Within DD-RSH-CAM, a P-on-Se substitution in ordered Mg$_{0.5}$Zn$_{0.5}$Se (space group P$\bar{4}$m2) (alloy with an ordered atomic arrangement) is found to have a distance from the P atom to its nearest neighbour, Se (charge +3) of 2.29 Å, a displacement of the P atom from the lattice site (charge +3) of 1.91 Å, a distance from the P atom to its nearest neighbour, Se (charge +2) of 2.26 Å, a displacement of the P atom from the lattice site (charge +2) of 1.20 Å, a distance from the P atom to its nearest neighbour, Se (charge +1) of 2.37 Å and a displacement of the P atom from the lattice site (charge +1) of 0.69 Å.